Within PBEsol, Hf2TcPd (Fm-3m) is found to have an electron-phonon resistivity at 300 K of 14 uOhm cm. antifluorite Rb2Te (#225) was studied in HSE06, where its calculated direct band gap equals 2.85 eV. scandium zirconium nitride (ScZrN2) (#166) was studied in anisotropic Eliashberg theory in PBEsol, where its critical temperature within the anisotropic Migdal–Eliashberg formalism equals 2.1 K. Within r2SCAN+rVV10, CoSeBr (#59) is found to have a solar-weighted absorptance of a planar surface of 60 %, a plasmonic figure of merit −ε′/ε″ at 1064 nm of 0.00, a spectral reflectance at 1064 nm of 42 %, a T_vis (daylight, 10 nm thick film) of 40 % and a ΔR between polarizations at 1064 nm of 37 points.